First-principles data

crystal & space group & case & functional & remark & substitution energy [eV] \\
\hline
As5 Ga2 In5 P2 & Cm & point defect S_P (next to 1 Ga and 3 In), 1 in 6 & LDA & doubtful: it includes the strain energy of another functional's geometry & -0.3 \\
Au5 Ca4 Si3 & Cm & point defect Sb_Si (site 3 of 3), 1 in 9 & HSE06 & - & -0.2 \\
Ge2 Si1 Ti3 Zr3 & P31m & point defect Sb_Ge, 1 in 12 & r2SCAN & - & 0.1 \\
Hg2 Mg1 S1 Se2 & Cmc21 & point defect In_Hg, 1 in 12 & SG4 & doubtful: it includes the strain energy of another functional's geometry & -0.2 \\